Simulation summary

Task: estimate the PET-OMAD-S (machine-learned potential) result for CuAl3 (space group C2/c, no. 15).
Answer: heat of formation -0.04 eV/atom

Q: What does HSE06 hybrid DFT give for MgNiPdAl (space group I4/mmm, no. 139)?
A: The D(E) averaged from about 0.4 eV below to about 0.4 eV above EF is 0.344 states/eV per atom, the highest zone-center phonon frequency of the computed cell is 335.3 1/cm and the alloy formation enthalpy from the P4/mmm parent compounds MgNi2Al and MgPd2Al is 21.70 meV atom⁻¹.

Q: What does r2SCAN+rVV10 give for TiMnTe4 (space group P-3m1, no. 164) (shear strain of +0.75% between the [11-20] and [0001] directions)?
A: The net magnetization is 0.52 Bohr magnetons per atom.

Task: estimate the DFT (PBEsol) result for KSnS3 (space group P-1, no. 2) (under biaxial strain of -4.5% in the (001) plane, other dimensions fixed).
Answer: strain energy 18.30 meV atom⁻¹ and average in-plane stress (tensile positive) -2.622 GPa

Q: What does rSCAN give for PdPtSb (space group F-43m, no. 216)?
A: The heat of formation is -0.27 eV/atom.

Task: estimate the DFT (PBEsol) result for IrNiCuAl3 (space group P4mm, no. 99).
Answer: volume 12.7 Å3/atom

Task: estimate the GFN1-xTB (tight binding) result for Nb8Al (space group Fmmm).
Answer: volume 17.5 Å3/atom

Task: estimate the HISS+SOC result for GaBrI2 (space group C2/m, no. 12) (external pressure of 1.5 GPa).
Answer: theoretical energy band gap 3.52 eV

Task: estimate the DFT (PBEsol) result for In2Al2PAs3 (space group P-4m2, no. 115).
Answer: lowest optical-branch frequency at the BZ center (negative for an imaginary mode) 54.76 1/cm

Q: What does r2SCAN+rVV10 give for MgYAu4 (space group F-43m)?
A: The heat of formation is -0.51 eV/atom.

Q: What does DFT (PBEsol) give for CsNa2I3 (space group P-3m1, no. 164)?
A: The directionally averaged hole effective mass (harmonic mean) is 0.883 m_e, the GH is 6.95 GPa, the VRH Young's modulus is 17.94 GPa, the elastic stiffness constant C11 is 20.76 GPa and the elastic stiffness constant C12 is 8.69 GPa.

Task: estimate the r2SCAN meta-GGA result for Al7P2Sb5 (space group R3m, no. 160).
Answer: electron band mass 0.18 m_e

Task: estimate the DFT (PBEsol) result for Mn2FeAl3 (space group P4/mmm, no. 123) (shear strain of +6.75% between the [001] and [110] directions) (remark: without LO-TO splitting).
Answer: highest phonon wavenumber at q = 0 (without LO–TO splitting) 401 1/cm

Q: What does HLE17 give for TiReS3Se (space group P3m1, no. 156) (remark: doubtful: the run may have ended in a false, metastable or unconverged electronic or spin state)?
A: The D(E) averaged from about 0.2 eV below to about 0.2 eV above EF is 0.566 states/eV per atom, the spin polarization around the Fermi energy is -33.39 % and the maximum site-projected spin moment is 0.633 μ_B.

Task: estimate the r2SCAN meta-GGA result for WRu2Ag (space group Cmcm).
Answer: EPC constant λ 0.707 and electron mean free path λ (300 K) 2.005 nm

Task: estimate the DFT (PBEsol) result for Mg6Ti2NbPb3 (space group C2/m).
Answer: B0 71 GPa

Task: estimate the GFN1-xTB (tight binding) result for In3AlP2As2 (space group P3m1, no. 156) (-1.5% strain applied along the [1-100] axis).
Answer: volume 25.2 Å3/atom

Q: What does DFT (PBEsol) give for TiRu3 (space group Pm-3m)?
A: The volume is 13.8 Å3/atom.

Task: estimate the HSE06 hybrid DFT result for AuAlI4 (space group I-4, no. 82).
Answer: theoretical energy band gap 3.45 eV

Q: What does r2SCAN meta-GGA give for CsRbZnS (space group F-43m, no. 216)?
A: The theoretical energy band gap is 2.03 eV.

Task: estimate the HSEsol result for LuGaB2O6 (space group R-3).
Answer: theoretical minimum direct energy gap 6.909 eV

Q: What does PET-MAD-S 1.6 (machine-learned potential) give for Mg3AgZn2 (space group P4/mmm, no. 123)?
A: The elastic stiffness constant C44 is 56.32 GPa and the polycrystalline Poisson's ratio ν (Hill average) is 0.287.

Q: What does r2SCAN meta-GGA give for ZrIr2Ga (space group P4/mmm)?
A: The ρλ product along [001] is 6.821 10⁻¹⁶ Ω m².

Task: estimate the MS2 result for Cu2InGaS4 (space group I-4, no. 82) (-0.75% strain applied along the [110] axis).
Answer: theoretical minimum direct energy gap 0.670 eV